DFT results

formula, method, remark, electron barrier [eV], hole barrier [eV]
Pd20Te7(01-12) [R-3]/YScO3(001) [Pnma] contact, r2SCAN+rVV10 with HSE06 band edges, this method failed a lab check: a barrier's change between two metals on one substrate, 3.79, 2.51